Calculated properties

1. CsTa3O6(SeO3)2 [P-3m1], substitutional Ti on the Ta site, defect at 2d (1/3, 2/3, 0.3), optimal synthesis conditions for its formation: r²SCAN with HSE06 band edges (remark: further charges may be stable) formation energy with Fermi level in mid gap 0.26 eV